{"formula": "MgSe", "sg": "Pmmn", "xc": "M08-HX", "calculated electronic band gap [eV]": 5.54, "experiment": "MgSe (zinc blende, F-43m): band gap 4.05 eV (300 K)"}
{"formula": "Bi₂SSb₂Te₅", "sg": "R3m", "xc": "HISS", "calculated electronic band gap [eV]": 0.79}
{"formula": "BaAu3Si", "sg": "Pm-3m", "xc": "PBEsol+D3", "calculated electronic band gap [eV]": 0.00}
{"formula": "α-cristobalite O₂Si", "sg": "P4₁2₁2", "case": "(100) plane strained biaxially by +2%, remaining dimensions unchanged", "xc": "hybrid DFT (HSE06)", "calculated electronic band gap [eV]": 7.33, "experiment": "unstrained O2Si (phase not stated): band gap 9.0 eV (indirect)"}
{"formula": "BGa₂P₃", "sg": "P3m1", "case": "+2.4% strain along the [0001] axis, no transverse cell relaxation", "xc": "DFT (LDA)", "calculated electronic band gap [eV]": 0.75}
{"formula": "AuNiTaTi", "sg": "P4mm", "xc": "hybrid DFT (HSE06)", "calculated electronic band gap [eV]": 0.00}
{"formula": "CuRhSi₂Ti", "sg": "I4̄m2", "xc": "hybrid DFT (HSE06)", "calculated electronic band gap [eV]": 0.00}
{"formula": "As₄Ga₃In₂Sb", "sg": "Imm2", "xc": "M06-SX", "calculated electronic band gap [eV]": 0.51}